Calculated properties

## B1 La3 O9 W1 in #173
r2SCAN meta-GGA results
crystal density: 6.60 g/cc
energy above the lowest-energy combination of other phases: -17 meV atom⁻¹
E_coh: 7.00 eV per atom

## P1 Pt1 Rh1 in #216
r2SCAN meta-GGA results
E_f: -0.59 eV per atom

## O20 Ta7 V3 in #65
r2SCAN meta-GGA results
maximum magnetic moment on an individual atom: 2.04 Bohr magnetons
saturation magnetisation μ_0M_s: 0.00 T
magnetic energy difference ΔE = E_other − EFM (lowest-energy other order): -25 meV per magnetic atom

## 1T-VSe₂
r2SCAN+rVV10 results
crystal density: 5.61 g/cc
energy above the lowest-energy combination of other phases: 12 meV atom⁻¹
E_coh: 4.28 eV per atom
D(EF): 0.46 per eV per atom

## Al3 Be1 C36 Li1 Si33 in #8
r2SCAN meta-GGA results
high-frequency dielectric constant ε∞ (r2SCAN): 6.72

## O24 P12 W1 in #12
r2SCAN meta-GGA results
theoretical band-gap energy: 3.67 eV

## Er1 Hf1 N2 in #227
r2SCAN meta-GGA results
E_f: -2.05 eV per atom

## Bi3 O6 Y1 in #161
r2SCAN meta-GGA results
mean atomic volume: 17.2 Å^3/atom

## orthorhombic NdGaO₃
the free ion's multiplets results
μ_eff (free f ion, 300 K): 3.7 Bohr magnetons

## As1 Bi1 Ca2 O6 in #36
r2SCAN meta-GGA results
crystal density: 5.20 g/cc
energy above the lowest-energy combination of other phases: -28 meV atom⁻¹
E_coh: 4.94 eV per atom

## Cu1 Li1 N4 P2 in #82, gap: HSE06, wavelength: 589, thickness: 500
r2SCAN with independent particles and HSE06's gap, where absorption reaches 1 per μm results
remark: by direct transitions alone, 0.98 eV above the indirect gap
threshold energy hν for an absorption coefficient of 1 per micron: 4.23 eV

## B8 Hf4 Pb1 Ta2 Tl1 in #25
r2SCAN meta-GGA results
crystal density: 12.21 g/cc
energy above the lowest-energy combination of other phases: 99 meV atom⁻¹
E_coh: 6.74 eV per atom
D(EF): 0.29 per eV per atom

## Au1 K3 in #12
r2SCAN+rVV10 results
E_f: -0.12 eV per atom

## Cd3 Se6 Si2 (112̄0) in #163
r2SCAN+rVV10 results
γ_surf: 0.54 J/m²

## Mg7Zn3Ni5O15 in I4mm
HSE06 hybrid DFT results
theoretical minimum direct energy gap: 3.90 eV
crystal density: 5.36 g/cc
energy above the lowest-energy combination of other phases: 27 meV atom⁻¹

## Gd3InO6 in R-3, (11-23) surface
r2SCAN meta-GGA results
γ_surf: 1.24 J/m²

## Bi3 Sr1 Te4 in #221
r2SCAN+rVV10 results
E_f: -0.54 eV per atom

## BAsO3 in P213
r2SCAN meta-GGA results
compression modulus: 7 GPa

## Ga2 Hf6 Ir1 in #189
r2SCAN meta-GGA results
magnetization M: 0.00 μ_B/atom

## Na1 Sr2 Zn8 Zr2 in #160
DFT (PBEsol) results
crystal density: 5.18 g/cc
energy above the lowest-energy combination of other phases: 43 meV atom⁻¹
D(EF): 0.50 per eV per atom

## Ge1 Sc2 Se1 (101̄4) in #166
r2SCAN meta-GGA results
work function φ: 4.10 eV

## KNa4Pt7Cu3 in C2/m
r2SCAN meta-GGA results
crystal density: 10.82 g/cc
energy above the lowest-energy combination of other phases: 29 meV atom⁻¹
E_coh: 4.07 eV per atom
D(EF): 0.37 per eV per atom

## CaCdCo6F16 in I422
r2SCAN+U results
E_f: -2.57 eV per atom

## Ga1 Ni1 Y1 in #62
r2SCAN meta-GGA results
mean atomic volume: 17.8 Å^3/atom

## Bi1 K2 Nb1 O6 in #146
r2SCAN meta-GGA results
crystal density: 4.87 g/cc
energy above the lowest-energy combination of other phases: 55 meV atom⁻¹
E_coh: 4.72 eV per atom

## Hf1 N4 Y3 in #166
r2SCAN meta-GGA results
compression modulus: 195 GPa

## F6 Ge1 Ti1 (100) in #1
r2SCAN meta-GGA results
remark: perhaps lowered by a distortion
γ_surf: 0.30 J/m²

## Ac7 Ba1 Sb5 Se1 Te2 in #123
r2SCAN+rVV10 results
mean atomic volume: 38.0 Å^3/atom

## double perovskite Ba₂MgMoO₆
r2SCAN meta-GGA results
weighted surface energy of the Wulff shape: 1.12 J/m²
fraction of the Wulff shape covered by the predominant {hkl} family: 46 %
flatness of the equilibrium crystal shape: 1
degree of elongation of the equilibrium particle shape: 1
degree of sphericity of the equilibrium crystal habit: 0.97
nanoparticle formation energy (size 5 nm): -2.776 eV per atom

## Nd1 Sb1 Zr1 in #139
r2SCAN meta-GGA results
crystal density: 7.32 g/cc
energy above the lowest-energy combination of other phases: 18 meV atom⁻¹
D(EF): 0.85 per eV per atom

## InN in F-43m, Sn on In's site
a hydrogen-like model (on r2SCAN's band mass) results
remark: a hydrogen-like estimate
HSE06-calculated depth ΔE of the deepest defect level from the closer of Ec and Ev: 0.01 eV
ionisation energy of the Sn donor (E_CBM − ED) from HSE06: 0.01 eV

## Ge1 O3 Sr1 (210) in #221
r2SCAN meta-GGA results
γ_surf: 1.11 J/m²